Calculated properties

- ordered In0.5Ga0.25Al0.25P [Cm, #8], (100)-plane biaxial strain: -1.2%: DFT (r2SCAN) (remark: without LO-TO splitting) top optical phonon 429 cm-1
- ordered Cs0.25Rb0.5K0.25H [P4/mmm, #123], (001)-plane biaxial strain: -4.5%: PBEsol+D3(BJ) (remark: without LO-TO splitting) top optical phonon 828 cm-1
- Ag2CaMg2 [I4/mmm, #139]: DFT (r2SCAN) (remark: without LO-TO splitting) top optical phonon 276 cm-1
- Al2PAs [P3m1], +1.2% biaxial strain in the (0001) plane: DFT (PBEsol) (remark: without LO-TO splitting) top optical phonon 408 cm-1
- CGeSi [P3m1, #156]: DFT (PBEsol) (remark: without LO-TO splitting) top optical phonon 717 cm-1
- ordered AlP0.4Sb0.6 [Imm2, #44]: DFT (r2SCAN) (remark: without LO-TO splitting) top optical phonon 423 cm-1
- Br4F4Pb3Sn [Cm, #8], under uniaxial strain of +0.8% in the [010] direction: rVV10 (remark: without LO-TO splitting) top optical phonon 326 cm-1
- Ca2CdO6Te [R3, #146]: DFT (r2SCAN) (remark: without LO-TO splitting) top optical phonon 707 cm-1
- CoFePt4Ta2 [Cmmm, #65]: DFT (PBEsol) (remark: without LO-TO splitting) top optical phonon 236 cm-1
- ordered AlP0.5Sb0.5 [Pmc2_1, #26], under uniaxial strain of -1.2% in the [001] direction: r²SCAN+D3(BJ)-ATM (remark: without LO-TO splitting) top optical phonon 435 cm-1
- Ti2TaGe [Fm-3m]: DFT (PBEsol) (remark: without LO-TO splitting) top optical phonon 256 cm-1
- purple plague (AuAl2) [Fm-3m, #225]: DFT (r2SCAN) (remark: without LO-TO splitting) top optical phonon 263 cm-1